Simulation summary

Calculations on the reaction B2H6(g) → BH3* + BH3(g) (dissociative adsorption) at the two atoms of one dimer (bare Si and bare Si) on Br/Si(001)-(2×1), Br-covered everywhere but the reaction site (2.36 nm² simulation cell) with HSE06-D3(BJ)//r²SCAN+rVV10 with a CCSD(T) cluster correction (remark: not checked against measurements) yield an adsorption energy before reaction (negative if bound) of -0.39 eV and a reaction energy ΔE, separated reactants → separated products of -0.15 eV. Calculations on the reaction O-SiH(NMe2)2* + O3 → O-Si(NMe2)2(OOOH)* (oxidant's insertion; following O-H* + SiH(NMe2)3 → O-SiH(NMe2)2* + HNMe2; the grafted Si is bonded to one O of the surface) on alpha-cristobalite SiO2 (101) surface, single silanol coverage 4.9 /nm² (1.63 nm² simulation cell) with r²SCAN+rVV10 (remark: not checked against measurements) yield an adsorption energy before reaction (negative if bound) of -0.65 eV, an E_rxn (product vs. separated reactants) of -3.82 eV and an E_rxn at the most stable site found (product vs. separated reactants) of -3.89 eV.